Computed values

Calculations on the (100) facet of Mg5 O6 Zn1 (C2/m) (d_slab = 19.2 Å) with LDA yield a conduction band minimum below the vacuum level of 2.30 eV.
With HSE06, we obtain for a sheet of Ge1 Sb2 Se4 (R3m) (thickness 1 layer) (remark: doubtful) a conduction band minimum below the vacuum level of 4.68 eV.
With vdW-DF2, we obtain for a sheet of Cl6 Co1 Cr1 a conduction band minimum below the vacuum level of 6.10 eV.
Calculations on the (11-20) facet of hexagonal diamond Si (P63/mmc) (5.7 Å layer with hydrogen surface passivation) with PBEsol yield a conduction band minimum below the vacuum level of 3.11 eV.
With HSE06, we obtain for a sheet of 4H-SnS2 (P63mc) (1 layer) a conduction band minimum below the vacuum level of 4.92 eV. Measurements on SnS2 (P-3m1) find an electron affinity of 4.24 eV.
With PBE, we obtain for a sheet of Mo4Se5S3 (remark: doubtful) a conduction band minimum below the vacuum level of 3.74 eV.
Calculations on the (110) facet of Mg1 O1 (d_slab = 11.9 Å) with PBE yield a conduction band minimum below the vacuum level of 2.17 eV. In experiments on Mg1 O1 (Fm-3m), the electron affinity is 1 eV.
With PBEsol+D3, we obtain for a sheet of P1 S3 Zn1 (C2/m) (thickness 1 layer) a conduction band minimum below the vacuum level of 3.74 eV.